We ran ωB97X-D3(BJ) on the gas-phase ligand-exchange reaction Ni(CH2CHCH2)2 + GeH4 → NiH(CH2CHCH2) + GeH3CH2CHCH2 and found that its Ni-H distance (new bond in the first product) is 1.49 Å, its Ni-H Mayer bond order (new bond in the first product) is 0.83, its Hirshfeld charge on the Ni in the first product is 0.13 e, its Ge-C distance (new bond in the second product) is 1.96 Å, its Ge-C Mayer bond order (new bond in the second product) is 0.98 and its Hirshfeld charge on the Ge in the second product is 0.28 e.
When a vacancy of As next to interstitial H in zinc-blende AlAs (F-43m) (charge 0, C2v symmetry, local vibrational mode: the 2nd highest of 7, a bend or wag of H across its bonds to Al and Al) is calculated with r2SCAN (remark: the cell may be too small; may depend on the cell's size and k-points), the share of the mode's kinetic energy (on the defect's H) is 0.98 and the angle of the motion from a ⟨100⟩ direction (for the defect's H) is 0 degrees.
We ran PBE0-D3(BJ)/SMD//B3LYP-D4 on the aqueous cleavage of the Zr-O bond of Zr(OH)3-OZr(OH)3 (a cluster model of ZrO2) by HF2⁻ (no further explicit waters, etchant at 1 mol/L, a path on which the metal first binds the new group) (remark: this method missed its lab check; includes the metal's uptake of water; the metal may hold too few waters; with so few waters the separated reactants lie too high, so the etchant seems too reactive; forms with a further bridge, which can be much lower, were left out) and found that its Gibbs energy of the reactant complex relative to the separated reactants (25 °C) is -0.2 kJ/mol, its Gibbs energy of the first transition state relative to the separated reactants (Zr-F forms and H transfer, 25 °C) is 6.6 kJ/mol, its Gibbs energy of the first intermediate relative to the separated reactants (with the bond whole and a new group other than water on the metal, 25 °C) is -42.5 kJ/mol, its Gibbs energy of the second transition state relative to the separated reactants (Zr-F forms, 25 °C) is -25.7 kJ/mol, its Gibbs energy of the second intermediate relative to the separated reactants (with the bond whole and a new group other than water on the metal, 25 °C) is -92.4 kJ/mol and its Gibbs energy of the third transition state relative to the separated reactants (H transfer, 25 °C) is -27.7 kJ/mol.
We ran LAK with a full core hole on r2SCAN geometries on an O atom (neighbours Zn at 1.93 Å (which has 4 O), Zn at 1.93 Å (4 O), Zn at 1.94 Å (4 O), In at 2.22 Å (6 O)) in amorphous In-Zn-O with In:Zn = 1:2 (undefected host, quenched structure no. 3, broadening width 1 eV, energies corrected to reproduce the experimental peak in ZnO) (remark: such values missed their lab check; a learned potential made the glass) and found that its peak energy of the O K-edge absorption (5th of 5 peaks) is 544.0 eV.
When the band of the torsion of CH3 bonded to C (mixed with the rock of CH3 bonded to C; skeletal bend at Ru bonded to six C and N; one mode per cell) at the reacting site after the step Ru(dmbd)(CO)3 → Ru(dmbd)(CO)2* + CO (dmbd = 2,3-dimethylbutadiene) on β-Si3N4(0001) with NH2 and NH coverages of 6.0 and 6.0 nm⁻² (1.5 nm² supercell) is calculated with r2SCAN+rVV10 (remark: the product may have lower forms), the share of the named motion in the band is 43 %.
When a missing Si atom close to the Al2O3/Si(001) heterointerface (8.6 Å into the Si from interface 2, the lower (001) face of Si against Al2O3, at a site bonded to 4 Si) is calculated with TASK (remark: one site in one model; one charge is only metastable; a broken-symmetry spin state; the same calculation in HSE06 missed its lab check), the transition level above valence band of Si (+1/0) is -0.08 eV.
When Al(CH3)2Cl adsorbed on Al/Ir-terminated IrAl(110) precovered with 3.9 Al per nm² (1.02 nm² cell) is calculated with RPBE//rev-vdW-DF2 (remark: the same calculation in rev-vdW-DF2 missed its lab check on clean surfaces; it may split as it lands), the adsorption energy (negative if bound) is -1.28 eV and the change in adsorption energy from the clean surface (positive if weaker) is -0.41 eV.
When the gas-phase reaction Cu(acac)2 + SiHCl3 → Cu(SiCl3)(acac) + Hacac (Hacac: acetylacetone (enol), acac: acetylacetonate) is calculated with ωB97X-D3(BJ), the Cu-Si distance (new bond in the first product) is 2.27 Å, the Cu-Si Mayer bond order (new bond in the first product) is 0.91, the Hirshfeld charge on the Cu in the first product is 0.51 e, the H-O distance (new bond in the second product) is 1.01 Å and the H-O Mayer bond order (new bond in the second product) is 0.86.
When the etch step (*O)3SiF + HF(g) + NH3(g) → (*O)2SiF2 + *OH + NH3(g) (HF breaking the Si-O back bond, with NH3 as the proton's relay) on a-SiO2 slab carrying 1.4 free OH per nm² of surface (Si center, neighbors before reaction F (1.58 Å), O (1.63 Å), O (1.63 Å) and O (1.65 Å), scission of the 1.65 Å bond, 1.45 nm² cell) is calculated with HSE06-D3(BJ)//r2SCAN+rVV10 with a CCSD(T) cluster correction (remark: r2SCAN+rVV10 missed its lab check on barriers; a barrierless path may exist; a higher saddle may lie on the way; one patch of a glass that a learned potential made; one site of one small amorphous model; the saddle covers only a later part of the step; the saddle covers only part of the step; the surface is metastable, as it has a lower form), the reverse barrier (from the adsorbed products) is 1.39 eV.
We ran r2SCAN+rVV10 on a free-standing (111) film of 6 cation layers cut from monoclinic (P21/c) ZrO2 (bare, doped with 1 Ge for Zr per 49 Å² cell, dopants in the middle layers) (remark: not checked against measurements) and found that its mean change on doping in the bond vectors of cation layer 1 (counted from the surface, mean of both faces) is 0.04 Å, its mean change on doping in the bond vectors of cation layer 2 (counted from the surface, mean of both faces) is 0.08 Å and its mean change on doping in the bond vectors of cation layer 3 (counted from the surface, mean of both faces) is 0.19 Å.
When an N atom (in C6H18N3Sn; bonded to 2 C and Sn; one of 2 alike) of the adsorbed product of the step O-H* + Sn(NMe2)4 → O-Sn(NMe2)3* + HNMe2 on hydroxylated wurtzite ZnO(10-10) with 3.0 terminal OH, 3.0 bridging OH and 3.0 H2O per nm² (areal coverage of 0.75 per square nanometer) is calculated with HSE06 ΔSCF on r2SCAN+rVV10 geometries (remark: not checked against measurements; the product may have lower forms), the core-level N 1s binding-energy shift (relative to N bonded to 2 C and Sn in gaseous Sn(NMe2)4) is -1.08 eV.
We ran r2SCAN-D4//ωB97X-D3(BJ) on the gas-phase protolysis YCp3 + HCOOH → Y(HCOO)Cp2 + CpH (remark: the same calculation in ωB97M-V missed its lab check on transition metals' reaction enthalpies) and found that its reaction enthalpy at 298 K is -82.8 kJ/mol.